1. tetragonal Sr₇PbBi₂O₂ (I4/mmm), spin-unpolarized: r²SCAN+rVV10 volume per atom 30 A^3/atom
2. Ag2CdSiS4 (Pc): r²SCAN+rVV10 volume per atom 22 A^3/atom
3. triclinic W₁₁Al₄ (P-1): DFT (r2SCAN) volume per atom 16 A^3/atom
4. monoclinic ZrTe₃ (P2₁/m): r²SCAN+rVV10 ΔEf -0.8 eV per atom
5. orthorhombic Y₁₅Pt₁₆AgP₁₆ (Fmm2): DFT (r2SCAN) calculated electronic band gap 0.0 eV
6. tetragonal U₂TcN₂ (I4/mmm): DFT (r2SCAN) maximum local magnetic moment 1.37 Bohr magnetons, saturation magnetic polarisation Js 0.47 T, abs((N_↑ − N_↓)/(N_↑ + N_↓)) at EF 63 %
7. triclinic La₂Mn₆Rh₇WO₂₄ (P-1): hybrid DFT (HSE06) volume per atom 11 A^3/atom
8. orthorhombic MgBe₂Se₃ (Cmc2₁): hybrid DFT (HSE06) calculated electronic band gap 4.4 eV
9. Ba5Sb2O2 (P4/mmm): the study of doping limits (r²SCAN, against HSE06's band edges) p-type dopability limit above the valence band edge 0.29 eV
10. Zr3N2 (R-3c), (10-10) surface: r²SCAN+rVV10 work function φ 3.4 eV
11. Li4Ca3Si2N6 (C2/m): DFT (r2SCAN) ΔEf -1.2 eV per atom
12. Gd2ZrO5 (Cmcm): hybrid DFT (HSE06) (remark: without LO-TO splitting) highest-frequency Γ mode without LO–TO splitting 697 cm^-1